| Compound | Space group | System | Functional | Remark | Result |
|---|---|---|---|---|---|
| MgCp2 adsorbed on bare NiSi(010), in the setting Pnma, whose b is the shortest axis | - | coverage 0.89 per nm², reacted: split into MgC5H5 (on Ni) and C5H5 (on Ni and Si), 5 Mg-C bonds opened | vdW-DF2 | not checked against measurements; the thin slab distorts; the surface is metastable, as it has a lower form; other products may be lower | adsorption energy of the reacted state relative to the gas-phase molecule (negative if exothermic) -1.09 eV |
| gaseous As(OMe)2⁺ | - | singlet, cation of: dimethoxoarsenic | ωB97X-D3(BJ) | - | As partial atomic charge (Hirshfeld) 0.79 e; lowest Hirshfeld charge on a single methoxo ligand 0.10 e; highest Hirshfeld charge on a methoxy ligand 0.11 e |
| copper | Fm-3m | brittle cleavage along a (111) sheet of Pb solutes occupying Cu lattice sites, Γ_Pb = 4.52 nm⁻² (1 per 4 primitive 2D cells), cell charge q = 0, cleaved between atomic planes spaced by 2.06 Å | r²SCAN | not checked against measurements | change in the work of rigid separation from the pure host value, per lead atom -1.59 eV; ideal cleavage strength (rigid separation) 14.2 GPa; relative change in peak traction with respect to the pure crystal -36.0 % |
| clean TiN(100) | - | reaction [C4H9O3P]H* + Ru(EtCp)(dmpd) → [C4H9O3P]Ru(EtCp)* + Hdmpd (Ru(EtCp)(dmpd) = (2,4-dimethylpentadienyl)(ethylcyclopentadienyl)ruthenium) at a full inhibitor layer of butylphosphonic acid (bound by BuPO3H2 → PC4H10O3* + ½ H2; 5.6 per nm²), less one molecule per cell,, 1.78 nm² surface unit cell, gas-phase pressure of 10 Pa | transition-state theory on optB88-vdW//r2SCAN+rVV10 | not checked against measurements; from a constrained structure, not a true saddle; with estimated vibrations | activation energy of the reaction from the adsorbed state, from the local Arrhenius slope at 250 °C 4.35 eV; common logarithm of the forward reaction rate coefficient (per second, from the adsorbed state) at 250 °C -28.4; log10 γ (γ = reaction probability per collision) at 250 °C -39.4 |
| low quartz (silica) | - | nearest-neighbor V_O–B_Si pair, minimum-energy configuration at every charge state | HSE | the supercell may bias an open shell's anisotropy; not checked against measurements | formation energy relative to the unstrained crystal at -1.5% hydrostatic volume strain, defect charge 0 -29 meV; formation energy relative to the unstrained crystal at +1.5% hydrostatic volume strain, defect charge 0 28 meV; change in defect formation energy at -2% biaxial strain in the (001) plane for charge state 0 -93 meV; change in defect formation energy at +2% biaxial strain in the (001) plane for charge state 0 64 meV; E_form(ε = -1%) − E_form(ε = 0), uniaxial σ ∥ [100], q = 0, lowest-energy orientation -37 meV; E_form(ε = +1%) − E_form(ε = 0), uniaxial σ ∥ [100], q = 0, lowest-energy orientation -1 meV |
| surface decomposition of SiHBr* to SiBr* + H* on the Si termination of TaSi2(10-12) | - | - | harmonic transition-state theory on RPBE//rev-vdW-DF2 | - | log₁₀(k_−1/s⁻¹), reverse step, per site with θ = 1 for each reacting adsorbate, T = 300 °C 10.9 |
| Y/Nb co-substituted Pca2₁ ZrO2 (Y on 3.12% of cation sites, Nb on 3.12% of cation sites) | - | stress-free, one Zr30YNbO64 SQS, most favourable unconstrained ferroelectric reversal path identified in a cell of 32 f.u. | GGA-PBEsol | not checked against measurements | polarisation switching barrier 31.9 meV per formula unit |
| the reaction BCl3* → BCl2* + Cl* on Co(0001) | - | - | harmonic transition-state theory on r2SCAN+rVV10//rev-vdW-DF2 | the same calculation in rev-vdW-DF2 missed its lab check on barriers | log10 of the forward rate coefficient in s⁻¹ at 200 °C 12.3; log10 of the forward rate coefficient in s⁻¹ at 300 °C 12.4; log10 of the forward rate coefficient in s⁻¹ at 400 °C 12.4; log₁₀(k_−1/s⁻¹), reverse step, per site with θ = 1 for each reacting adsorbate, T = 300 °C 6.7; log10 of the probability of reaction per surface impingement from the gas at 300 °C 0.0 |
| addition channel of the gas-phase MoO2Br2 + BCl3 reaction leading to MoO(BCl2O)Br2Cl | - | - | r2SCAN-D4//ωB97X-D3(BJ) | not checked against measurements | enthalpic barrier at 298 K from infinitely separated reactants along the singlet reaction path 2.8 kJ mol⁻¹ |
| gas-phase dissociative ionization e⁻ + Pt(CO)2(NCMe) → Pt(CO)(NCMe)⁺ + CO + 2 e⁻ | - | NCMe: acetonitrile | PBE0-D3(BJ)//ωB97X-D3(BJ) | not checked against measurements | thermodynamic energy threshold E_thr at 0 K 8.55 eV |
| a free-standing (001) film of 6 cation layers cut from polar orthorhombic (Pca21) HfO2 | - | polar axis c, 1×2 cell, with 2 × (OH⁻ added on the positive face and H⁺ added on the negative face), doped with 2 Nd for Hf and 1 O vacancy per 52 Å² cell, dopants in the outermost cation layer at the polarization's positive face | r2SCAN+rVV10 | not checked against measurements; sensitive to the arrangement of H | dopant-induced shift in the vacuum-level step ΔE_vac (P+ surface minus P− surface) -0.40 eV |
| structural model 2 of SiO2 on (001)-oriented Si | - | Si atom (bonded to 1 H at 1.47 Å, 1 O at 1.66 Å and 2 Si at 2.37 to 2.38 Å; bonded to the added H; 2.6 Å into the Si from the interface) at a regular Si-Si bond with added H and OH (charge 0; 0.6 Å into the Si from the interface) in a stack | HSE | one small model of the interface | ground-state intrinsic atomic orbital charge q_IAO of Si 0.69 e |
| hcp Ru (11-23)[1-100] symmetrical tilt grain boundary containing Mo | - | segregant areal density 1.21 nm^-2 | r²SCAN | this method missed its lab check | strongest-binding-site segregation energy, relative to the most stable site in bulk Ru (negative if bound) -0.34 eV |
| Br adsorbed on clean Mo(110), coverage 10.7 nm⁻² | - | reaction Br(g) → Br(surface), lateral cell area of 0.84 nm² | rev-vdW-DF2//r2SCAN+rVV10 | r2SCAN+rVV10 missed its lab check | mean reaction energy between zero coverage and this coverage -3.25 eV |
| the reaction CH4* → CH3* + H* on Al-terminated RuAl(100) | - | - | harmonic transition-state theory on rev-vdW-DF2 | this method missed its lab check on barriers | log10 of the forward rate coefficient in s⁻¹ at 200 °C -4.0; log10 of the forward rate coefficient in s⁻¹ at 300 °C -1.5; log10 of the forward rate coefficient in s⁻¹ at 400 °C 0.2; log₁₀(k_−1/s⁻¹), reverse step, per site with θ = 1 for each reacting adsorbate, T = 300 °C 0.0; log10 of the probability of reaction per surface impingement from the gas at 300 °C -13.0 |
| the gas-phase dissociative electron attachment e⁻ + GeOI → GeI⁻ + O | - | - | PBE0-D3(BJ)//ωB97X-D3(BJ) | not checked against measurements | thermodynamic energy threshold E_thr at 0 K 2.54 eV |
| H-terminated Si(100)-(2×1) (one H per dimer atom) | - | etch step (*Si)2(*SiH)CF + HF(g) → (*Si)2CHF + *SiHF (HF breaking the C-Si dimer bond; C in place of the reacting Si atom), periodic slab with a lateral area of 1.18 nm² | rev-vdW-DF2//r2SCAN+rVV10 | r2SCAN+rVV10 missed its lab check on barriers | ΔE‡ relative to the adsorbed reactants 1.54 eV; E(TS) − E(separated reactants) 1.26 eV; activation energy of the reverse reaction 3.27 eV |
| gaseous CF3CF2CH3 | - | name: 1,1,1,2,2-pentafluoropropane | ωB97M-V//ωB97X-D3(BJ) | unsure, as CCSD(T) disagrees | ionization energy without geometry relaxation 12.78 eV |
| CHCHCHCHCO + O → CCHCHCHCO + OH reaction with all species adsorbed on Rh(111) | - | - | harmonic transition-state theory on r2SCAN+rVV10//rev-vdW-DF2 | the same calculation in rev-vdW-DF2 missed its lab check on barriers; the slab's lower magnetic state isn't used | log10(k_f/s⁻¹) at 200 °C, per site at unit coverages -2.5; log10(k_f/s⁻¹) at 300 °C, per site at unit coverages 0.3; log10(k_f/s⁻¹) at 400 °C, per site at unit coverages 2.3; log₁₀(k_−1/s⁻¹), reverse step, per site with θ = 1 for each reacting adsorbate, T = 300 °C 1.4 |
| hydroxylated monoclinic HfO2(-111) slab carrying 2.3 bridging and 2.3 terminal OH groups per square nanometer | - | band of the antisymmetric Hf-O stretch of O bonded to four Hf (mixed with the skeletal bend at Hf bonded to two Cl and three O; skeletal bend at Hf bonded to six O; one mode per cell) at the reacting site before the step (O)2HfCl2* + H2O → (O)2HfCl(OH)* + HCl (earlier: HfCl4 binds at O-H and loses Cl as HCl, then the grafted group loses Cl as HCl to another O-H), lateral cell size 1.3 nm² | GGA-PBEsol | such values missed their lab check in r2SCAN+rVV10; less sure, as it couples to atoms that were held | ω_harm 550 cm⁻¹ |
| amorphous Al2O3 surface with an OH density of 7.2 nm⁻² | - | WCl5 adsorbed on a full inhibitor layer of acetic acid (bound by AcOH + OH* → C2H3O2* + H2O; 5.4 per nm²), 1.11 nm² surface unit cell, gas-phase pressure of 10 Pa | transition-state theory on r2SCAN+rVV10 | not checked against measurements; one patch of a glass that a learned potential made; the reference layer relaxed to a lower form; the slab has a lower form; with estimated vibrations | base-10 logarithm of the equilibrium fractional coverage of the intact adsorbate at 400 °C, without reactions -4.5 |
| isolated neutral Mg–Zn diatomic system | - | lowest-energy state found, separate α and β spatial orbitals | scalar-relativistic r2SCAN | - | ⟨S^2⟩ at 0.2 Å separation 0.00; ⟨S^2⟩ at 0.25 Å separation 2.01; ⟨S^2⟩ at 0.3 Å separation 2.01; ⟨S^2⟩ at 0.35 Å separation 2.01; ⟨S^2⟩ at 0.4 Å separation 2.01; ⟨S^2⟩ at 0.45 Å separation 2.01 |
| gas-phase dissociative electron attachment e⁻ + AlH2(NEtMe) → AlH2 + NEtMe⁻ | - | - | r2SCAN-D4//ωB97X-D3(BJ) | not checked against measurements | thermodynamic energy threshold E_thr at 0 K 3.23 eV |
| the second transition state in the aqueous cleavage of the Ga-N bond of [Ga(OH)3-NH2]⁻ (a cluster model of GaN in an alkali) by F⁻ | - | 3 further explicit waters, etchant at 1 mol/L, a path on which the metal first binds the new group; at this point: Ga-N breaks | B3LYP-D4/C-PCM | continuum solvation is poor at so high a charge | Ga–N(leaving group) distance 2.964 Å; magnitude of the imaginary wavenumber 119 cm⁻¹ |
| IGZO | P2/m | S_O, cation-ordered model, O sublattice site surrounded by 1 Ga + 3 In at 2.15 Å on average, spin moment 0 μB at charge +6 and 1 μB at charge +5, higher-energy local minimum at charge +6 | HISS | it has rearranged away from the named sites; the same atoms are lower as another defect; one charge is never the lowest (negative U); an unsure charge correction; the carrier changes its orbital on the way; such barriers missed their lab check, and real ones can be far lower | classical hole-capture energy barrier from the crossing of the configuration-coordinate curves, initial charge +5 0.03 eV |
| asymmetric (3 1 -7)/(-1 -5 7) interface between two C54 TiSi2 grains misoriented by 107° | - | a-axis shortest, c-axis longest | PBEsol + Landauer transport | the same calculation in r2SCAN missed its lab check on pure metals' clean boundaries; a form of nearly equal energy has another resistance | specific resistance 1.98 fΩ m²; R̄ 54.5 %; Landauer conductance per unit cross-sectional area 0.2754 ×10¹⁵ S/m² |
| InAs (F-43m) with C on 3.12% of the As sites (5.6×10²⁰ cm⁻³) | - | periodic array of neutral dopants, at the undoped r2SCAN+rVV10 lattice, no spin-orbit coupling | TASK on r2SCAN geometries | not checked against measurements | Fermi-surface band velocity as a fraction of the undoped band's, corrected for folding by the dopant superlattice 0.97; Fermi-surface spectral weight of the unfolded band 97 %; site-projected band weight on C (Fermi surface) 1.8 %; replaced-atom character of the undoped band at the Fermi surface 2.3 % |
| aluminum nitride | - | nearest-neighbor V_Al–Y_Al pair, N↑ − N↓ equivalent to 1 μB at q = -2 and 0 μB at q = -3, higher-lying local minimum at q = -2 | r²SCAN | - | ΔQ in the one-dimensional configuration coordinate diagram (-2/-3) 2.72 amu^½ Å; peak atomic displacement for the -2/-3 charge-state pair 0.46 Å |
| MgO | Fm-3m | Zn on Mg's site, neutral, 1e20 defects/cm³, 300 K, relaxation-time approximation | r2SCAN + T-matrix and Boltzmann transport | this method missed its lab check | phonon frequency f_50 at 50% of the accumulated κ_ph 6.8 THz; MFP below which phonons contribute 50% of the lattice thermal conductivity 28 nm |
| wurtzite Al0.67Sc0.33N with 4.17% Si on the cation sublattice and 4.17% C on the anion sublattice | - | fully relaxed, single Al30Sc16Si2C2N46 SQS, single domain | r²SCAN | not checked against measurements | elastic stiffness coefficient c11 (Voigt notation) 314 GPa; elastic stiffness coefficient c12 (Voigt notation) 150 GPa; elastic stiffness coefficient c13 (Voigt notation) 128 GPa; elastic stiffness coefficient c33 (Voigt notation) 222 GPa; elastic stiffness coefficient c44 (Voigt notation) 104 GPa |
| OsAl | Pm-3m | Cl_i | PBEsol + defect scattering theory | not checked against measurements; spin-orbit coupling would change it | specific residual resistivity (dilute limit) 5.01 μΩ cm per at.% |
| monoclinic (P21/c) HfO2 with Sc on 12.5% of the cation sites and Ta on 12.5% of the cation sites | - | stress-free, one quasi-random Hf24Sc4Ta4O64 cell | DFT-LDA | not checked against measurements | calculated energy band gap (counting any defect levels) 3.4 eV |